formula; space group; case; theory; remark; result
SnGe; C2/m; -3.6% biaxial strain in the (010) plane; DFT-LDA; -; near-Fermi-level density of states (DOS, window half-width ≈ 0.2 eV) 0.401 states/eV per atom
Ta₅Rh; Cmmm; under uniaxial strain of +2% in the [100] direction; r²SCAN; doubtful: the average over energy may be far from the value at the Fermi level itself, and can even change the other way; near-Fermi-level density of states (DOS, window half-width ≈ 0.2 eV) 0.683 states/eV per atom
Ag₂CuAl₄; R3̄m; at the lattice parameters of Ni₂CuAl₄; vdW-DF; -; near-Fermi-level density of states (DOS, window half-width ≈ 0.2 eV) 0.154 states/eV per atom
La₂NiFeSi₄; Amm2; -; r²SCAN; -; "near-Fermi-level density of states (DOS, window half-width ≈ 0.2 eV) 0.513 states/eV per atom; spin polarization around the Fermi energy -10.22 %; maximum spin magnetic moment on a single atom 2.084 μB"
ordered Sn₂CTe₀.₅Se₀.₅; P6̄m2; external pressure of 3 GPa; r²SCAN; -; near-Fermi-level density of states (DOS, window half-width ≈ 0.2 eV) 0.365 states/eV per atom
FeIrPtGa; F4̄3m; -; optB88-vdW; -; "near-Fermi-level density of states (DOS, window half-width ≈ 0.2 eV) 1.036 states/eV per atom; ⟨v_F⟩ 2.111 10⁵ m/s; spin polarization around the Fermi energy -69.50 %; maximum spin magnetic moment on a single atom 2.949 μB"
VNiGe; P6̄m2; -; GGA-PBEsol; -; "near-Fermi-level density of states (DOS, window half-width ≈ 0.2 eV) 1.052 states/eV per atom; ⟨v_F⟩ 1.848 10⁵ m/s; E − E(Pnma) 73.80 meV per atom"
Nb₆AgPd₃; Amm2; -; WC; -; near-Fermi-level density of states (DOS, window half-width ≈ 0.2 eV) 0.790 states/eV per atom
rock-salt NbC; -; biaxial ε_∥ = -0.8%, (110) plane; GGA-PBEsol; -; "near-Fermi-level density of states (DOS, window half-width ≈ 0.2 eV) 0.356 states/eV per atom; ⟨v_F⟩ 8.218 10⁵ m/s; E_strained − E_unstrained 2.838 meV per atom; average in-plane normal stress (+ tensile, − compressive) -5.382 GPa"
MoSi2-type Cr₂Al; -; under uniaxial strain of -2% in the [100] direction; DFT-LDA; -; "near-Fermi-level density of states (DOS, window half-width ≈ 0.2 eV) 0.878 states/eV per atom; ⟨v_F⟩ 2.696 10⁵ m/s"
RhCo₇; Fm3̄m; +4.5% biaxial strain in (001), no Poisson relaxation; SOGGA; -; "near-Fermi-level density of states (DOS, window half-width ≈ 0.2 eV) 1.274 states/eV per atom; spin polarization around the Fermi energy -71.57 %; maximum spin magnetic moment on a single atom 1.834 μB"
Sc₂S; P6₃mc; -; WC; -; near-Fermi-level density of states (DOS, window half-width ≈ 0.2 eV) 0.883 states/eV per atom
FeCoPt₅; R3m; uniaxial [0001] strain of +1.5%, laterally clamped; r²SCAN; -; "near-Fermi-level density of states (DOS, window half-width ≈ 0.2 eV) 0.814 states/eV per atom; spin polarization around the Fermi energy -31.00 %; maximum spin magnetic moment on a single atom 3.225 μB"
TaRe₂Ga; P4/mmm; at the lattice parameters of TaMn₂Ga; r²SCAN; -; "near-Fermi-level density of states (DOS, window half-width ≈ 0.2 eV) 0.687 states/eV per atom; ⟨v_F⟩ 4.902 10⁵ m/s"
CaPdGa₂Ge; I4mm; -; optB88-vdW; -; near-Fermi-level density of states (DOS, window half-width ≈ 0.2 eV) 0.355 states/eV per atom
Y₅ScAl₂O₂; Amm2; -; GGA-PBEsol; -; near-Fermi-level density of states (DOS, window half-width ≈ 0.2 eV) 0.744 states/eV per atom
WMoNi2; P4/mmm; on the lattice of WMoRu2; DFT-LDA; -; "near-Fermi-level density of states (DOS, window half-width ≈ 0.2 eV) 1.083 states/eV per atom; ⟨v_F⟩ 3.347 10⁵ m/s"
Mg₃Ru₂In₂; R3̄m; -; r2SCAN+rVV10; -; near-Fermi-level density of states (DOS, window half-width ≈ 0.2 eV) 0.348 states/eV per atom
Ta2VW3; P4/mmm; -; rVV10; -; near-Fermi-level density of states (DOS, window half-width ≈ 0.2 eV) 0.797 states/eV per atom
Hg2SnS2Te; I4/mmm; at 4.5 GPa; GGA-PBEsol; -; near-Fermi-level density of states (DOS, window half-width ≈ 0.2 eV) 0.297 states/eV per atom
PtCuGaZn; F4̄3m; -; r²SCAN; -; "near-Fermi-level density of states (DOS, window half-width ≈ 0.2 eV) 0.264 states/eV per atom; ⟨v_F⟩ 11.94 10⁵ m/s"
PoSe₃; Im3̄m; biaxial ε_∥ = +2.25%, (001) plane; MS0; doubtful: the k-mesh, or the interpolation on it, may be too coarse; "near-Fermi-level density of states (DOS, window half-width ≈ 0.2 eV) 0.592 states/eV per atom; ⟨v_F⟩ 12.16 10⁵ m/s"
Sc₅Tl₃; P4/mmm; -; GGA-PBEsol; -; near-Fermi-level density of states (DOS, window half-width ≈ 0.2 eV) 1.203 states/eV per atom
La3YIn4; P4/mmm; +4.5% uniaxial strain along [100]; revTPSS; -; near-Fermi-level density of states (DOS, window half-width ≈ 0.2 eV) 0.588 states/eV per atom
La₂Y₂In₂O; I4/mmm; -; GGA-PBEsol; doubtful: the average over energy may be far from the value at the Fermi level itself, and can even change the other way; near-Fermi-level density of states (DOS, window half-width ≈ 0.2 eV) 0.695 states/eV per atom
WPt5; P4/mmm; at 8 GPa; GGA-PBEsol; -; near-Fermi-level density of states (DOS, window half-width ≈ 0.2 eV) 1.152 states/eV per atom
W₂CrTe₄Se₂; P3m1; -; r2SCAN+rVV10; -; "near-Fermi-level density of states (DOS, window half-width ≈ 0.2 eV) 0.350 states/eV per atom; spin polarization around the Fermi energy 57.38 %; maximum spin magnetic moment on a single atom 2.838 μB"
CrB; P63/mmc; -; HSE; -; "near-Fermi-level density of states (DOS, window half-width ≈ 0.2 eV) 0.418 states/eV per atom; ⟨v_F⟩ 5.385 10⁵ m/s"
LiLaPt₂Al₂; P3̄m1; -; GGA-PBEsol; -; near-Fermi-level density of states (DOS, window half-width ≈ 0.2 eV) 0.631 states/eV per atom
V₂Cu; Fmmm; -; HSE; -; "near-Fermi-level density of states (DOS, window half-width ≈ 0.2 eV) 0.515 states/eV per atom; ⟨v_F⟩ 4.955 10⁵ m/s"
PdNiInSn; P4mm; under uniaxial strain of -1.2% in the [001] direction; SCAN; -; "near-Fermi-level density of states (DOS, window half-width ≈ 0.2 eV) 0.370 states/eV per atom; ⟨v_F⟩ 6.686 10⁵ m/s"
ZrVS₂Se₂; P6̄m2; at the lattice parameters of MoVS₂Se₂; GGA-PBEsol; -; "near-Fermi-level density of states (DOS, window half-width ≈ 0.2 eV) 0.635 states/eV per atom; spin polarization around the Fermi energy -25.94 %; maximum spin magnetic moment on a single atom 0.852 μB"